monoclinic Hf2Sb2H (space group C2/m) / r2SCAN meta-GGA / shear modulus: 67 GPa / Young's modulus: 166 GPa
Hf5CN4 (space group R-3m) / r2SCAN meta-GGA / shear modulus: 177 GPa / Young's modulus: 437 GPa
orthorhombic ZrMnP (space group Pnma) / r2SCAN meta-GGA / shear modulus: 112 GPa / Young's modulus: 271 GPa
RaTaS3 (space group P63/mmc) / r²SCAN+rVV10 / shear modulus: 23 GPa / Young's modulus: 61 GPa
rhombohedral InCrO3 (space group R3c) / r²SCAN+rVV10 / shear modulus: 94 GPa / Young's modulus: 244 GPa
Li (space group Fm-3m) / r2SCAN meta-GGA / shear modulus: 5 GPa / Young's modulus: 13 GPa [lab value: Li (Im-3m): shear modulus 4.22 GPa, Young's modulus 12 GPa]
orthorhombic MnPd3Cu4 (space group Pmm2) / r2SCAN meta-GGA / shear modulus: 51 GPa / Young's modulus: 137 GPa
rhombohedral La2PbTe (space group R-3m) / r²SCAN+rVV10 / shear modulus: 28 GPa / Young's modulus: 70 GPa
hexagonal ordered W0.25Mo0.75Se2 (space group P-6m2) / r²SCAN+rVV10 / shear modulus: 36 GPa / Young's modulus: 86 GPa
orthorhombic ordered Zr0.5Ti0.5B (space group Amm2) / r2SCAN meta-GGA / shear modulus: 150 GPa / Young's modulus: 356 GPa
MgTeO4 (space group P2/c) / r²SCAN+rVV10 / shear modulus: 88 GPa / Young's modulus: 219 GPa
tetragonal NbSiAs (space group P4/nmm) / r2SCAN meta-GGA / shear modulus: 103 GPa / Young's modulus: 255 GPa
orthorhombic Ti5Mo3 (space group Pmm2) / r2SCAN meta-GGA / shear modulus: 24 GPa / Young's modulus: 68 GPa
monoclinic ZnBeGe2N4 (space group Pc) / r2SCAN meta-GGA / shear modulus: 126 GPa / Young's modulus: 310 GPa
cubic CoAlSi (space group F-43m) / r2SCAN meta-GGA / shear modulus: 61 GPa / Young's modulus: 163 GPa
triclinic AgVP2Se6 (space group P1) / r²SCAN+U+rVV10 / shear modulus: 16 GPa / Young's modulus: 41 GPa
orthorhombic Ti2N (space group Cmcm) / r2SCAN meta-GGA / shear modulus: 93 GPa / Young's modulus: 238 GPa
trigonal KBa2Bi3O9 (space group P-3m1) / r2SCAN meta-GGA / shear modulus: 72 GPa / Young's modulus: 181 GPa
rhombohedral Sb3AsSe6 (space group R3) / r2SCAN meta-GGA / shear modulus: 5 GPa / Young's modulus: 13 GPa
triclinic LaNi4(AsO3)(AsO5)(AsO4) (space group P1) / r²SCAN+U+rVV10 / shear modulus: 50 GPa / Young's modulus: 125 GPa
monoclinic Sr3Ga2P4 (space group C2/c) / r2SCAN meta-GGA / shear modulus: 32 GPa / Young's modulus: 79 GPa
tetragonal CoHf2N2 (space group I4/mmm) / r2SCAN meta-GGA / shear modulus: 169 GPa / Young's modulus: 417 GPa
rhombohedral V2Mo2O11 (space group R-3m) / r²SCAN+U / shear modulus: 29 GPa / Young's modulus: 75 GPa
trigonal LiEuCu2As2 (space group P-3m1) / r2SCAN meta-GGA / shear modulus: 44 GPa / Young's modulus: 111 GPa
hexagonal HfBe2 (space group P6/mmm) / r2SCAN meta-GGA / shear modulus: 111 GPa / Young's modulus: 260 GPa
monoclinic Ba2NdAlO5 (space group P21) / r²SCAN+rVV10 / shear modulus: 43 GPa / Young's modulus: 107 GPa
cubic Ti3NbN4 (space group Pm-3m) / r2SCAN meta-GGA / shear modulus: 190 GPa / Young's modulus: 472 GPa
tetragonal LaCuSbO (space group P4/nmm) / r2SCAN meta-GGA / shear modulus: 26 GPa / Young's modulus: 69 GPa
orthorhombic Ta3W (space group Immm) / r2SCAN meta-GGA / shear modulus: 80 GPa / Young's modulus: 215 GPa
triclinic Fe13Ge2 (space group P-1) / r2SCAN meta-GGA / shear modulus: 76 GPa / Young's modulus: 197 GPa
Mg8Cd16Zn7CoSe32 (space group I-4) / r²SCAN+rVV10 / shear modulus: 18 GPa / Young's modulus: 49 GPa
rhombohedral Pd23ZnSb12Te12 (space group R3) / r2SCAN meta-GGA / shear modulus: 27 GPa / Young's modulus: 75 GPa